GAM run on (100)-oriented RuB2 surface (Pmmn, No. 59), d_slab = 18.5 Å finished: electron work function = 4.89 eV
r2SCAN meta-GGA run on YGa3 (R-3m, No. 166) finished: density of electronic states g(E) within roughly 0.4 eV on either side of the Fermi level = 0.319 states/eV per atom
r2SCAN meta-GGA run on Sr3NbFe2O9 (P-3m1, No. 164), Nb_Sr[0] center (site 2 of 2), cell size N_atoms = 45 finished: density of electronic states g(E) within roughly 0.4 eV on either side of the Fermi level = 0.070 states/eV per atom, spin polarization near EF = -30.60 %, net spin magnetisation per cell = 30 μB, largest local magnetic moment (spin contribution) = 4.073 μB
HSE06 hybrid DFT run on CaAuAgIn (F-43m), neutral In vacancy, 32-atom cell, from the pure elements (remark: doubtful: it includes the strain energy of another functional's geometry) finished: E_f = 1.56 eV
DFT (PBEsol) run on (100)-oriented VRuNiGa surface (I-4m2, No. 119), d_slab = 7.6 Å finished: surface energy per unit area = 2.58 J/m2
GAM run on Ca2Ni2Ga3 (C2/m), (100) surface, 13.4 Å film finished: electron work function = 3.19 eV
DFT (PBEsol) run on Ta4W3Ir (Pmmm, No. 47) finished: density of electronic states g(E) within roughly 0.4 eV on either side of the Fermi level = 0.524 states/eV per atom, G_VRH = 110.9 GPa, E_Hill = 292.9 GPa, Hill-averaged Poisson ratio = 0.321
r2SCAN meta-GGA run on Sr2Pd4GeBi3 (P-4m2), neutral Pd-on-Bi antisite (5-fold site), 30-atom cell, from the pure elements finished: E_f = 1.56 eV
HSE06 hybrid DFT run on (110)-oriented MnNi2Al3 surface (P4/mmm, No. 123), d_slab = 5.9 Å (remark: doubtful: it includes the strain energy of another functional's geometry) finished: surface energy per unit area = 1.57 J/m2
r2SCAN meta-GGA run on (100)-oriented YZrGe surface (P4/nmm, No. 129), d_slab = 4.1 Å finished: electron work function = 3.14 eV
PBEsol+D3(BJ) run on Ga4Al4N7P (Cm), neutral Al vacancy (site 2 of 4), 32-atom cell (remark: doubtful: a label or description may not fit the structure that was computed) finished: net spin magnetisation per cell = 0.372 μB, largest local magnetic moment (spin contribution) = 0.174 μB
r²SCAN+SOC run on BaPdNiZn (R3m) finished: density of electronic states g(E) within roughly 0.4 eV on either side of the Fermi level = 0.532 states/eV per atom
HISS run on Hf3Si2 (P4/mbm, No. 127), Nb_Hf center (6-fold site), 4.17% Nb doping finished: density of electronic states g(E) within roughly 0.4 eV on either side of the Fermi level = 0.444 states/eV per atom
HSE06 hybrid DFT run on In3AlNP3 (R3m, No. 160), V_P[0] center (site 2 of 6), 48-site supercell, all Δμ = 0 relative to the elemental phases (remark: doubtful: it includes the strain energy of another functional's geometry) finished: E_f = 4.00 eV
r2SCAN meta-GGA run on ZrTiNi2Ge4 (P4mm, No. 99), As_Ge center (site 1 of 3), site fraction 1/16 finished: unit cell dimension a = 3.735 Å, lattice parameter c = 8.796 Å, mean dopant-site bond length (CN = 4) = 2.352 Å, per-atom volume change ΔV/V0 = 0.093 %
TM run on Cr2Ag2SbS6 (C2/m, No. 12) (remark: doubtful: the gap is so narrow that the bands may be inverted) finished: electron effective mass m* = 0.47 m₀
HSE06 hybrid DFT run on K2HfZrO6 (Cm) finished: mean Zr–neighbor distance (6 nearest neighbors) = 2.113 Å
DFT (PBEsol) run on YRh4B4 (P42/nmc) finished: density of electronic states g(E) within roughly 0.4 eV on either side of the Fermi level = 0.413 states/eV per atom
EV93 run on MgGaAlO4 (C2/m, No. 12), Sn_Ga center, site fraction 1/6 (remark: doubtful: the moment doesn't fit the electron count, so bands are partly filled on this k-mesh) finished: net spin magnetisation per cell = 0.775 μB, largest local magnetic moment (spin contribution) = 0.287 μB
r2SCAN meta-GGA run on RaThN2 (P6_3/mmc, No. 194), Ar_i[0] center, 32-site supercell, all Δμ = 0 relative to the elemental phases finished: E_f = 5.93 eV
BEEF-vdW run on CaZrF6 (Cmme, No. 67), Ca_Zr[0] center, cell size N_atoms = 32 finished: net spin magnetisation per cell = 2 μB
HSE06 hybrid DFT run on CrRuIrGa, (110)-oriented film, approximately 10 Å thick, with Mo on the outermost Cr sites finished: density of electronic states g(E) within roughly 0.2 eV on either side of the Fermi level = 0.267 states/eV per atom, spin polarization near EF = 13.06 %, largest local magnetic moment (spin contribution) = 2.698 μB
r2SCAN meta-GGA run on Ti2Cu3NiAl2 (Pn-3m, No. 224) (remark: doubtful) finished: TiCu2Al–TiNi2Al mixing energy (Fm-3m endmembers as reference) = -10.58 meV/atom
HSE06 hybrid DFT run on (100)-oriented La4HfAs5 surface (I4, No. 79), d_slab = 9.4 Å finished: calculated band gap Eg = 0.00 eV